Mg3Sc (space group Pm-3m), Pb substituting for Mg, 1 in 24 by PBE -> density of states within about 0.4 eV of the Fermi level 0.817 states/eV per atom
Pt2S2SeTe (space group P3m1), Ga on the Pt site (next to 3 S and 3 Te), with 25% gallium by LDA (VWN) (remark: doubtful: the average over energy may be far from the value at the Fermi level itself, and can even change the other way) -> density of states within about 0.4 eV of the Fermi level 0.271 states/eV per atom
TiZrS2Se2 (space group P-3m1) by r2SCAN -> density of states within about 0.4 eV of the Fermi level 0.306 states/eV per atom
In7Bi (space group P-6m2), neutral In vacancy (site 3 of 3), 24-atom cell by PBE+D3(BJ) -> density of states within about 0.4 eV of the Fermi level 0.526 states/eV per atom
LaPd2Si2 (space group I4/mmm), with +1.5% equibiaxial strain applied parallel to (001) by PBE -> density of states within about 0.4 eV of the Fermi level 0.534 states/eV per atom
WReO6 (space group P4/mmm) by PBE (remark: doubtful) -> density of states within about 0.4 eV of the Fermi level 0.161 states/eV per atom
KSb2 (space group Fd-3m), neutral K vacancy, 24-atom supercell by r²SCAN+rVV10 (remark: doubtful: the k-mesh, or the interpolation on it, may be too coarse) -> density of states within about 0.4 eV of the Fermi level 0.257 states/eV per atom
Si5C3 (space group Pm), neutral C vacancy (site 2 of 3), 32-atom cell by LAK -> density of states within about 0.4 eV of the Fermi level 0.096 states/eV per atom
ZrNbO4 (space group P-4m2) by PBEsol (remark: doubtful) -> density of states within about 0.4 eV of the Fermi level 0.502 states/eV per atom
ThGeSe (space group I4/mmm) by r²SCAN+rVV10 (remark: doubtful) -> density of states within about 0.4 eV of the Fermi level 0.172 states/eV per atom
Co3Ni2Si10 (space group C2/m) by PBEsol -> density of states within about 0.4 eV of the Fermi level 0.224 states/eV per atom
Co2NiSi6 (space group C2/m), neutral O interstitial, 36-atom supercell by r2SCAN -> density of states within about 0.4 eV of the Fermi level 0.193 states/eV per atom
Ti3TaSi8 (space group Cm) by revPBE -> density of states within about 0.4 eV of the Fermi level 0.358 states/eV per atom
Ni4GeSi3 (space group R3), Pd on the Ni site (next to 1 Ge, 6 Ni and 6 Si), with 12.5% palladium by LDA -> density of states within about 0.4 eV of the Fermi level 0.397 states/eV per atom
rock-salt SnP (space group Fm-3m) by PBE -> density of states within about 0.4 eV of the Fermi level 0.341 states/eV per atom
La4Bi3 (space group I-43d), Mg substituting for Bi, 8.33% Mg by PBE -> density of states within about 0.4 eV of the Fermi level 1.067 states/eV per atom
BaPd2SbBi (space group Pmm2), Au on the Pd site (site 1 of 4), with 12.5% gold by PBEsol -> density of states within about 0.4 eV of the Fermi level 0.475 states/eV per atom
rock-salt LaAs (space group Fm-3m), Ca on the La site, with 6.25% calcium by PBE -> density of states within about 0.4 eV of the Fermi level 0.212 states/eV per atom
Pd6Ge2Si (space group P-6) by PBEsol -> density of states within about 0.4 eV of the Fermi level 0.218 states/eV per atom
Nb3CN2 (space group P-6m2), neutral antisite N on the C sublattice, 24-atom supercell by r2SCAN -> density of states within about 0.4 eV of the Fermi level 0.331 states/eV per atom
thiospinel Co3S4, Te on the S site, with 12.5% tellurium by PBE -> density of states within about 0.4 eV of the Fermi level 0.590 states/eV per atom
GeGa2Sb2Te7 (space group P3m1), Sn on the Ga site (site 1 of 2), 1 out of 8 by WC -> density of states within about 0.4 eV of the Fermi level 0.424 states/eV per atom
MoReS4 (space group C2/m) by r2SCAN -> density of states within about 0.4 eV of the Fermi level 0.397 states/eV per atom
Sc3TiN4 (space group Pm-3m) by PBEsol -> density of states within about 0.4 eV of the Fermi level 0.161 states/eV per atom
bcc Fe (space group Im-3m), substitutional Mo, 1 out of 32 by LAK (remark: doubtful) -> density of states within about 0.4 eV of the Fermi level 0.591 states/eV per atom, spin polarisation near the Fermi level -44.77 %, net spin moment of the cell 77.77 μB, largest spin moment on one atom 2.696 μB
CuMnSb (space group I-4m2), Ge on the Sb site, 1 out of 8 by r2SCAN -> density of states within about 0.4 eV of the Fermi level 0.214 states/eV per atom, net spin moment of the cell 0.026 μB, largest spin moment on one atom 4.107 μB
Ba2Sr2BiSb (space group Imm2) by LAK -> density of states within about 0.4 eV of the Fermi level 0.400 states/eV per atom
Si3CGe2 (space group Cm), neutral C-on-Ge antisite, 30-atom cell by LDA -> density of states within about 0.4 eV of the Fermi level 0.075 states/eV per atom
TiMo3N4 (space group P-6m2), S on the N site (next to 6 Mo), 1-in-16 doping, with +1.5% equibiaxial strain parallel to (0001) by PBE -> density of states within about 0.4 eV of the Fermi level 0.498 states/eV per atom
NbSnS4 (space group P-3m1) by PBE+D3(BJ) -> density of states within about 0.4 eV of the Fermi level 0.310 states/eV per atom
Ti2S3Se (space group P3m1), neutral Se vacancy, 24-atom supercell by r²SCAN+D3(BJ) (remark: doubtful) -> density of states within about 0.4 eV of the Fermi level 0.397 states/eV per atom
Mg2ZnSi2GeP6 (space group Cm), S on the P site (next to 1 Ge, 2 Mg and 1 Zn), with 16.7% sulfur by r2SCAN -> density of states within about 0.4 eV of the Fermi level 0.164 states/eV per atom